First-principles data

crystal & space group & system & theory & remark & result \\
\hline
antipolar orthorhombic (Pbca) Hf0.5Zr0.5O2 with Tm on 18.8% of the cation sites and compensating vacancies on 4.69% of the O sites & - & stress-free, one quasi-random Hf13Zr13Tm6O61 cell & HSE06 on r2SCAN+rVV10 geometries & not checked against measurements; a more distorted form of the stress-free antipolar phase is lower; 4f levels left out & computed band gap (counting any defect levels) 5.3 eV \\
antiferrodistortive O$_3$SrTi & - & osmium dopant on a titanium site, charge +2, spin 1, about C1 symmetry, nucleus: O with 1 Os at 1.93 Å, 1 Ti at 2.06 Å and 2 Sr at 2.74 to 2.77 Å, 1.93 Å from the atom with the most spin & DD-PBE0 on HSE06 geometries & some of the distortion may be the host's own & ¹⁷O isotropic hyperfine coupling constant -3.60 MHz; uniaxial hyperfine constant b of the oxygen-17 nucleus (A∥ = a + 2b) 6.58 MHz; ¹⁷O NQCC -4.57 MHz; local spin population from Voronoi analysis 0.163 electrons \\
hydroxylated wurtzite ZnO(0001), with 5.6 bridging OH per nm² & - & ordered monolayer of the silanetriol C18H40O3Si (O-H* + R-Si(OH)3 → O-Si(OH)2R* + H2O, R = octadecyl), 3.7 molecules per nm², 2 per cell & rev-vdW-DF2 & the polar slab has an unscreened field; the silanes aren't cross-linked; protons moved, so the layer isn't quite the equation's product; includes a rearrangement of the surface & number of tail bonds in the gauche conformation 0 per cell; average number of bonds to the surface 2.5 per molecule; bond length ⟨r(Si_mol–O_surf)⟩ 1.65 angstrom; bond length ⟨r(O_mol–Zn_surf)⟩ 2.03 angstrom \\
monoclinic ZrO2 & P21/c & Ca on Zr's site, charge -1, spin 1/2, about C1 symmetry, nucleus: Zr with 7 O at 2.03 to 2.31 Å, 4.55 Å from the atom with the most spin & DD-PBE0 on HSE06 geometries & this charge is never the stable one; the isotropic part is numerically unsure by about 3 MHz; the isotropic part lacks core polarization & ⁹¹Zr Fermi contact term A$_{iso}$ -0.56 MHz \\
In-Ga-Zn oxide (amorphous, 1:4:1 metal atomic ratio) & - & Zn atom (with a share of the trapped electrons; neighbours O at 1.89, 1.96 and 2.49 Å; nearest metal Ga at 2.40 Å; 1.46 Å from the defect) at an O vacancy (charge 0; the missing O was bonded to 1 Ga and 2 Zn; nearest metals Zn at 1.5 Å, Ga at 1.7 Å, Zn at 1.9 Å, Ga at 3.2 Å and In at 3.6 Å) & LAK on r2SCAN geometries & such values missed their lab check; a learned potential made the glass; includes a lasting rearrangement of the glass & ⁶⁷Zn quadrupole coupling constant (C_Q) 44.1 MHz; electric-field-gradient (EFG) asymmetry η 0.32 \\
F⁻ attack on a Ge(OH)-OGeOH cluster representing GeO with Ge–O bond rupture in aqueous medium & - & 3 further explicit waters, etchant at 1 mol/L, associative path & PBE0-D3(BJ)/SMD//B3LYP-D4 & this method missed its lab check & G$_{rel}$ of the reactant complex (RC) at 25 °C, with the infinitely separated reactants set to zero 22.0 kJ/mol; G$_{rel}$ of the 1st intermediate (adduct, T = 25 °C, referenced to separated reactants) 4.3 kJ/mol; relative Gibbs energy of TS2 (2 H transfers, 25 °C, separated reactants = 0) 16.7 kJ/mol; relative Gibbs energy of the adduct INT2 (25 °C, separated reactants as zero) 6.2 kJ/mol; Gibbs free energy of TS3 (2 H transfers) relative to the separated reactants at 25 °C 12.1 kJ/mol; G$_{rel}$ of the 3rd intermediate (adduct, T = 25 °C, zero at isolated reactants) 2.4 kJ/mol \\
molybdenum silicide (Mo$_3$Si) & Pm-3n, No. 223 & interstitial aluminum ($\mathrm{Al_{i}}$) diffusion & r2SCAN & - & QTAIM charge of Al in the ground-state configuration 1.48 e; local magnetic moment on Al in the most stable configuration 0 Bohr magnetons; defect-induced volume change upon relaxation, lowest-energy state 22.8 Å³; minimum Al-Si distance in the ground state 2.42 angstrom; minimum Al-Mo distance in the ground state 2.65 angstrom \\
N on C's site with added H near the interface of nitrided SiO2 on the polar faces of 4H-SiC & - & 3.8 Å into the 4H-SiC from interface 1, the Si face, (0001), of 4H-SiC against nitrided SiO2 & HISS & one site in one model; its depth differs with its charge; not checked against measurements & E$_b$(H) at constant q = +1 (vs. free H atom, E$_b$ > 0 means bound) -0.36 eV; energy required to remove the bound H as a free atom when the Fermi level lies at the 4H-SiC valence band maximum (VBM) 2.17 eV \\
surface reaction SiCl$_2$CH$_3$(a) → CH$_3$(a) + SiCl$_2$(a) on (Sc,Si)-terminated ScSi(010) in the c < a < b axis convention & - & - & harmonic transition-state theory on rev-vdW-DF2 & this method missed its lab check on barriers; only an estimate, as no saddle converged & log10 of the forward rate constant in s⁻¹ at 200 °C 8.1; log10 of the forward rate constant in s⁻¹ at 300 °C 9.2; log10 of the forward rate constant in s⁻¹ at 400 °C 9.9; base-10 logarithm of the per-site reverse rate constant in s⁻¹ at 300 °C and unit coverages 9.6 \\
otherwise clean InN(11-20) & - & reaction H* + H* → H2(g) (recombinative desorption) at two bonded surface atoms (In-H and N-H), 1.40 nm² cell & r2SCAN+rVV10 & this method missed its lab check on barriers & activation energy 2.10 eV; reverse activation barrier measured from the adsorbed final state 0.81 eV \\
tantalum nitride (TaN) & Fm-3m, No. 225 & unsupported nanowire of diameter 0.78 nm with its axis along [110], made, 14 atoms per repeat, as Ta7N7, 300 K, current along the wire, by projection on atomic spheres & r2SCAN & magnetic here, unlike the bulk, perhaps spuriously & relative contribution of under-coordinated atoms to the ballistic conductance 90.0 % \\
corundum (Al$_2$O$_3$) & - & complex of a vacant oxygen site and a fluorine dopant on an oxygen site, net spin 0 μB at charge +3 and 1 μB at charge +2, in a metastable form at charge +3 & HISS & the pair isn't bound at some charges; this method missed its lab check & trap level E$_t$ − E$_v$ (+3/+2) 3.76 eV; trap depth E$_c$ − E$_t$ (+3/+2) 5.69 eV \\
the aqueous cleavage of the Si-Si bond of Si(SiH3)2F-SiH3 (a cluster model of silicon) by water (helped by H3PO4) & - & 3 further explicit waters, etchant at 1 mol/L, associative path & PBE0-D3(BJ)/SMD//B3LYP-D4 & this method missed its lab check & G$_{rel}$ of the reactant complex (RC) at 25 °C, with the infinitely separated reactants set to zero 14.7 kJ/mol; Gibbs free energy of the first transition state (Si-O bond formation and 2 H transfers) relative to the separated reactants at 25 °C 85.9 kJ/mol; G$_{rel}$ of the 1st intermediate (adduct, T = 25 °C, referenced to separated reactants) 62.9 kJ/mol; ΔG‡ of TS2 (Si–Si scission, 25 °C) measured from the separated reactants 111.7 kJ/mol; Gibbs energy of the 2nd intermediate with respect to the infinitely separated reactants at 25 °C (bond ruptured, new group attached to the centre) 101.8 kJ/mol; Gibbs free energy of TS3 (2 H transfers) relative to the separated reactants at 25 °C 100.6 kJ/mol \\
ruthenium silicide (RuSi) & Pm-3m, No. 221 & cobalt diffusing by the vacancy mechanism, on Si's site, paired with a vacancy of Si & optB86b-vdW on r2SCAN geometries & not checked against measurements; a structure wasn't relaxed in its final electronic state; activation energies built on it missed their lab check & 3D migration barrier 3.03 eV; peak energy of the highest impurity–vacancy exchange step, measured from the most strongly bound impurity–vacancy pair 3.03 eV \\
reaction of adsorbed AlH$_2$ with adsorbed CuI to form adsorbed AlH$_2$I and an adsorbed copper atom on Al/Cu-terminated θ-CuAl$_2$(101) & - & - & optB88-vdW//rev-vdW-DF2 & this method puts whole depositions too far uphill & reaction energy with each species adsorbed separately -0.02 eV \\
Pt & Fm-3m, No. 225 & rhenium–vacancy pair, in the lowest form on its migration path & PBEsol & this method missed its lab check & minimum principal component of the elastic dipole tensor (positive = expansive) -14.2 eV; middle principal value of the elastic dipole tensor P$_{ij}$ (positive = expands the crystal) -13.3 eV; highest principal component of the elastic dipole tensor, P$_{max}$ (positive for expansion of the host) -13.3 eV \\
HfZrO4 & Pc & N on O's site next to N on O's site, polar orthorhombic phase, Hf and Zr in alternate (001) planes, charge -1, spin 1/2, on the O site with 2 Hf and 1 Zr at a mean 2.11 Å and the O site with 2 Hf and 2 Zr at a mean 2.19 Å, about C1 symmetry, nucleus: Hf with 1 N at 2.10 Å and 6 O at 2.11 to 2.25 Å, 2.1 Å from the atom with the most spin & r2SCAN on HSE06 geometries & this charge is never the stable one & local spin population from Voronoi analysis -0.002 electrons \\
In-Ga-Zn oxide (amorphous, 4:1:1 metal atomic ratio) & - & O atom (bonded to 4 In; 3.12 Å from the defect) at an O vacancy with one H 3.5 Å away (charge -1; as H on metal; the missing O was bonded to 2 In and 1 Ga; the metals nearest to the vacant site are In at 1.7 Å, In at 1.8 Å, In at 2.1 Å, In at 3.0 Å and In at 3.6 Å) & r2SCAN & not checked against measurements; a learned potential made the glass; it may ionize in a larger cell; metals trap two of the electrons, and in HSE06 such forms are almost never as stable as charge +1; without the cell's charged background, about 0.2 eV higher per unit of positive charge; with the core hole its sign may differ & ΔE$_B$(O 1s, initial state) with respect to the pristine-film O average 0.37 eV; initial-state chemical shift of the O 1s XPS binding energy from the same atom's defect-free value -0.31 eV \\
Ru(0001)-(2×2) with 0.25 ML of O in hcp sites & - & surface Ru atom (bonded to 9 Ru, and to C and O of the adsorbate; 1.2 Å below the adsorbate-free surface's top heavy atom; one of 3 alike) beside intact adsorbed Co(CO)3(NO), coverage 0.99 per nm² & r2SCAN ΔSCF on r2SCAN+rVV10 geometries & its lab check passed, but had no case like this & Ru 3d5/2 core-level binding energy relative to E$_F$ (calibrated against one experimental peak) 279.79 eV; Ru 3d5/2 core-level shift with respect to the substrate line -0.20 eV; initial-state contribution to the Ru 3d5/2 core-level shift relative to the substrate peak -0.18 eV; ΔBE_final(Ru 3d5/2) vs. substrate peak -0.02 eV \\
hydroxylated hexagonal La2O3(0001), with 10.0 OH per nm² & - & band of the Mo-O stretch of OH bonded to two La and Mo (one mode per cell) at the reacting site after the step O-H* + MoO2Cl2 → O-MoO2Cl* + HCl, 1.2 nm² cell & r2SCAN+rVV10 & not checked against measurements; one of several forms of this termination; the product may have lower forms & IR intensity per cell with the field normal to the surface 1.0 km/mol \\
rhombohedral AlLaO$_3$ & R-3c, No. 167 & nickel dopant on an aluminum site, net spin 1 μB at charge 0 and 2 μB at charge -1 & HISS & such values missed their lab check & vertical emission energy for radiative electron capture at charge state 0 2.88 eV; vertical absorption energy for exciting an electron from the defect at charge -1 to the conduction band 5.66 eV; vertical transition energy for radiative hole capture, initial charge state -1 0.50 eV; vertical optical ionization energy, hole to the valence band, initial charge state 0 3.28 eV \\
In-Ga-Zn oxide (amorphous, 2:1:3 metal atomic ratio) & - & Zn atom (bonded to 3 O; 3.68 Å from the defect) at an O vacancy holding one H (charge -1; as H on metal; the missing O was bonded to 3 In and 1 Zn; nearest metals In at 2.0 Å, In at 2.1 Å, Zn at 2.4 Å, Zn at 3.2 Å and Zn at 3.2 Å) & LAK on r2SCAN geometries & such values missed their lab check; a learned potential made the glass; it may ionize in a larger cell; metals trap two of the electrons, and in HSE06 such forms are almost never as stable as charge +1; includes a lasting rearrangement of the glass & ⁶⁷Zn quadrupole coupling constant (C_Q) -17.7 MHz \\
V & Im-3m, No. 229 & bound vacancy–boron pair, vacancies in equilibrium, under 1 bar each of B2H6 and H2, if no compound forms & r2SCAN & not checked against measurements; run without spin, though r2SCAN would give the crystal moments; beyond the dilute limit, so only a formal value & log10 of the boron solubility (atoms per host atom) at 100 °C 3.0; log10 of the boron solubility (atoms per host atom) at 400 °C 4.3; log10 of the boron solubility (atoms per host atom) at 800 °C 5.1 \\
Cu substituted for Co at the Σ3 (112)[1-10] STGB in cubic fluorite-type CoSi$_2$ & - & one solute atom per 1.04 nm² & RPBE & not checked against measurements & lowest segregation energy, referenced to a substitutional site in bulk CoSi$_2$ (negative values favour segregation) -0.22 eV \\